With r²SCAN+rVV10, we obtain for one K atom on free-standing monolayer 1H-MoS2 with O in place of both S atoms of one column (at the transition state for passing through) a shortest K-S distance of 2.98 Å and a structural deformation energy of the sheet of 7.26 eV.